Computed values

N(CH3)3* on Al/Cu-terminated η2-CuAl(001), Miller indices in the b < c < a setting; optB88-vdW//rev-vdW-DF2 (remark: the same calculation in rev-vdW-DF2 missed its lab check on binding energies); adsorption free energy in the harmonic approximation at 200 °C and 10 Pa: -0.01 eV; adsorption free energy in the harmonic approximation at 300 °C and 10 Pa: 0.25 eV; adsorption free energy in the harmonic approximation at 400 °C and 10 Pa: 0.50 eV
Zn-doped γ-InSe (space group R3m), 2% Zn on the In sublattice, 3.4×10²⁰ cm⁻³, bulk layered crystal, periodic array of neutral dopants, site beside 3 Se and 1 In (in its layer's lower half, along z), at the undoped r2SCAN+rVV10 lattice, site symmetry 3m, no spin-orbit coupling; r2SCAN on r2SCAN+rVV10 geometries (remark: the same calculation in HSE06 missed its lab check; another form is close in energy, and other methods may prefer it); optical (conductivity) effective mass of holes in the c direction (undoped host, RBA, same carrier density): 0.212 m0; m*_opt ⊥ c (rigid-band model of the undoped host at the same hole density): 1.41 m0
the reaction HfCp2NCl* → HfCp2N* + Cl* on Hf/N-terminated HfN(100); optB88-vdW//rev-vdW-DF2 (remark: this method puts whole depositions too far uphill; an adsorbate's ring lies on the surface, and has nearly left its metal); energy change of the surface reaction, each species adsorbed on its own: -0.46 eV
O at a subsurface interstitial site of Ru(10-10), the most weakly bound atom of an adsorbed layer of 4.3 O atoms/nm² (3 per cell), with the others left on the surface, most stable site up to 2.15 Å deep; BEEF-vdW on rescaled rev-vdW-DF2 geometries (remark: the same calculation in rev-vdW-DF2 missed its lab check on pure metals); energy relative to the O adatom: 3.20 eV
Ni(CH3CH(CH3)NCHCHNC(CH3)CH3)(iPr-dad) adsorbed on Ni/Si-terminated NiSi(010) (axes b < a < c), iPr-dad: 1,4-diisopropyl-1,4-diazabutadiene; optB88-vdW//rev-vdW-DF2 (remark: the same calculation in rev-vdW-DF2 missed its lab check; some starts fell apart, so it may be short-lived); formation energy relative to Ni(s), CH4(g), NH3(g) and H2(g): 11.66 eV
bixbyite In2O3 (Ia-3), Mn on In's site, on the In site with 6 O neighbours at a mean 2.18 Å, net spin 3 μB at charge +1 and 4 μB at charge 0, in a metastable form at charge 0; HSE06 + one-dimensional multiphonon theory (remark: the host also self-traps holes; such values missed their lab check badly, and real capture can be far faster); direct non-radiative multiphonon capture cross-section for holes at 300 K, defect initially in charge state 0: 4e-17 cm²; direct non-radiative multiphonon capture cross-section for holes at 150 K, defect initially in charge state 0: 2.2e-17 cm²; direct non-radiative multiphonon capture cross-section for holes at 450 K, defect initially in charge state 0: 6.7e-17 cm²; hole capture coefficient Cp at 300 K by direct multiphonon capture, initial charge state 0: 2.1e-10 cm³/s; activation energy of the hole capture cross section near 300 K for charge state 0: 0.03 eV
a-Ga2O3, O atom (bonded to 3 Ga; 3.63 Å from the defect) at an O vacancy (charge 0; the missing O was bonded to 3 Ga; nearest metals Ga at 1.7 Å, Ga at 1.7 Å, Ga at 2.1 Å, Ga at 3.1 Å and Ga at 3.2 Å); r²SCAN (remark: such values missed their lab check; a learned potential made the glass); ¹⁷O QCC (C_Q): 5.09 MHz; electric-field-gradient (EFG) asymmetry η: 0.71
gas-phase ion-pair formation e⁻ + SiCl3(hmds) → SiCl2(hmds)⁺ (rearranged) + Cl⁻ + e⁻, hmds: bis(trimethylsilyl)amido; r2SCAN-D4//ωB97X-D3(BJ) (remark: not checked against measurements); 0 K thermochemical limit for the reaction: 6.53 eV
rhombohedral LAO (R-3c), pair made of calcium substituting for lanthanum and calcium substituting for lanthanum (Ca_La–Ca_La), in its lowest form at each charge; HSEsol (remark: rough, as the host's stress is far from linear; not checked against measurements); Ω_rel at q = 0: -0.4 Å³; slope of the defect formation energy versus biaxial strain in the (001) plane (tensile positive) for charge state 0: 66 meV/%; dE_f/dε for uniaxial stress ∥ [100] (ε > 0 in tension, q = 0, min. over orientations): -51 meV/%; dE_f/dε for uniaxial stress ∥ [100] (ε > 0 in tension, q = 0, max. over orientations): 90 meV/%
the reaction Ir(EtCp)(cod)* → Ir(EtCp)* + cod* on Ir(211) precovered with 7.7 NH per nm², 1.82 nm² cell, cod: 1,5-cyclooctadiene; harmonic transition-state theory on RPBE//rev-vdW-DF2 (remark: an adsorbed state may be short-lived; the path may rise further; only an estimate, as no saddle converged; may be too fast, as any rise to the separated fragments isn't counted; the reactant is unbound in this method, so this means little); log10 of the forward rate coefficient in s⁻¹ at 200 °C: -8.7; log10 of the forward rate coefficient in s⁻¹ at 300 °C: -4.8; log10 of the forward rate coefficient in s⁻¹ at 400 °C: -2.1
polar orthorhombic (Pca21) Hf0.5Zr0.5O2, (011) film at +1% biaxial strain, one quasi-random Hf16Zr16O64 cell, uniform polarization reversal with oxygen crossing the cation planes, through Pbcm; r2SCAN+rVV10 (remark: not checked against measurements); ferroelectric switching barrier: 149.8 meV per formula unit; half the switched polarization along c: 68.6 μC/cm2; spontaneous polarization Ps perpendicular to the film plane: 48.0 μC/cm2
boron phosphide (F-43m), Tl substituting for B at the (111) coherent twin boundary, a rotation twin, charge 0; r2SCAN (VASP) (remark: not checked against measurements); segregation energy at the site closest to the fault plane (negative = bound): -0.242 eV; change in the fault energy per 1% of sites (of the B sites, estimated for a dilute random solution): -0.9 mJ/m²
As dangling bond on an As–As pair whose other back-bonds go to two Ga, near the Al2O3/As-terminated GaAs(001) interface, 1.2 Å into the GaAs from interface 1, the upper As-terminated (001) face of GaAs against Al2O3, total charge 0, reaction: As• + HF → As-F + H; LC-ωPBE (remark: one path at one site in one model; the dangling bond's spin starts on another atom; the released atom ends up bonded, not free; an end point may not be fully relaxed; the path dips below its end; not checked against measurements); final-state energy, EFS, with the bare neutral dangling bond and HF in the gas phase as the energy zero: 0.69 eV
β-Si3N4(0001) with 6.0 OH and 6.0 NH per nm², band of the N-H stretch of weakly hydrogen-bonded NH bonded to two Si (one mode per cell) at the reacting site after the step O-H* + SiMe3(NMe2) → O-SiMe3* + HNMe2, 1.5 nm² cell; rev-vdW-DF2 (remark: not checked against measurements; the product may have lower forms); integrated IR absorption intensity per cell, polarised along the surface normal: 24 km/mol
CH3CCHCCH on Al-terminated Ni2Al3(10-11); optB88-vdW//rev-vdW-DF2 (remark: the same calculation in rev-vdW-DF2 missed its lab check); ΔE_form (ref. CH4(g) and H2(g)): 4.44 eV
copper (Fm-3m), randomly distributed Cl_Cu substitutional defects, 5.8 per 100 lattice sites; r2SCAN on PBEsol geometries; g(EF), electronic density of states per atom at the Fermi level: 0.26 states/(eV atom)
zinc-blende GaAs (F-43m), Be on Ga's site next to interstitial Li, charge 0, atom: Be with 4 As at 2.24 to 2.35 Å and 1 Li at 2.41 Å, part of the defect; r2SCAN ΔSCF (remark: such values missed their lab check, which had only other elements; one k-point can split like atoms by about 0.3 eV; functionals differ on Be's initial-state shifts); initial-state term of ΔEB(Be 1s) (reference: Be on the Ga site, defect charge -1): 0.42 eV; final-state contribution to the Be 1s core-level shift relative to Be on the Ga site in charge state -1: 0.03 eV
germanium, pair made of a germanium vacancy and indium at a substitutional site (V_Ge–In_Ge), at the measured lattice, charge 0, spin 1/2, about C2h symmetry, nucleus: Ge with 4 Ge at 2.44 to 2.45 Å, 4.13 Å from the atom with the most spin, mean of 4 alike; DD-PBE0 on HSE06 geometries (remark: probably depends on the cell's size; sensitive to the k-mesh; the isotropic part lacks core polarization); isotropic component of the germanium-73 hyperfine tensor: -6.12 MHz; ⁷³Ge dipolar hyperfine constant T (A∥ = a_iso + 2T): -0.67 MHz
one additional Ir atom in a densified amorphous SiO2 network, charge +2, Fermi level at mid-gap, mean over cells' lowest sites; r2SCAN+rVV10 on r2SCAN geometries (remark: not checked against measurements; the glass is a bond-switching model); solution energy relative to bulk Ir: 7.09 eV; solution energy (atomic Ir reference): -0.48 eV
[Sn(SO4)(H2O)3] = [Sn(SO4)(OH)(H2O)2]⁻ + H⁺ in aqueous solution, ligand, in any protonation state: sulfate; r2SCAN-D4/SMD//B3LYP-D4 with no outer waters and a literature proton hydration energy (remark: the same calculation in ωB97M-V/SMD missed its lab check; the method's mean absolute error on like measurements is 4.0 log units); acid dissociation exponent at 25 °C: 4.4
lone Ga ad-atom on Pd(100); r2SCAN+rVV10 (remark: this method missed its lab check on barriers; the slab's magnetism may be an artefact); lowest-barrier direction's hop activation energy: 0.938 eV; adatom–surface atom exchange barrier, Eex: 0.755 eV
pristine (10-10)-oriented slab of wurtzite-phase ZnO, W atom (in F5W; bonded to 5 F, and to O of the surface) of the adsorbed product of the step WF6 → WF5* + F*, coverage 0.75 per nm²; r2SCAN+rVV10 (remark: the product may have lower forms); shortest W–F bond length: 1.83 Å; maximum W–F bond length: 1.95 Å; length of the W-O bond to the substrate: 1.81 Å; Δz above the uppermost heavy atom of the adsorbate-free surface: 2.0 Å
aluminum nitride, pair made of a nitrogen-site vacancy and yttrium substituting for aluminum (V_N–Y_Al), charge +2, spin 1/2, about Cs symmetry, nucleus: Al with 4 N at 1.86 to 1.91 Å, 2.92 Å from the atom with the most spin, mean of 2 alike; PBEsol on HSE06 geometries; ²⁷Al CQ: -3.74 MHz; net spin within the atom's Voronoi cell: 0.004 electrons
otherwise H-covered InN(0001)-2×2 with N adatoms, reaction OH* + H* → H2O(g) (recombinative desorption) at an adatom and the nearest rest atom (N-H and In-OH), 1.30 nm² cell; HSE06-D3(BJ)//r2SCAN+rVV10 (remark: r2SCAN+rVV10 missed its lab check on barriers; a structure isn't fully relaxed; no saddle was found); activation energy: 3.20 eV